Calculated properties

Compound	Symmetry	Method	Remark	Pt3Al–Pt3Ga mixing energy (I4/mcm endmembers as reference) [meV per atom]
tetragonal ordered Pt3Al0.5Ga0.5	I-42m, no. 121	BLYP	doubtful: it includes the strain energy of another functional's geometry	1.718